Simulation summary

- Nb3Mo2Pd in #123: r2SCAN (remark: metallic, and in good metals electrons carry most of the heat) bulk-to-shear modulus ratio 3.53, speed of longitudinal sound waves 5.50 km/s, v_t 2.49 km/s, mean acoustic wave velocity 2.81 km/s, Θ_D 327 K, minimal lattice thermal conductivity (k_min) 0.89 W/mK